According to PET-MAD-S 1.6 (machine-learned potential), Ag$_6$AsPS$_6$ in R3 (at 1 GPa) has a volume of 20.8 Å³ per atom.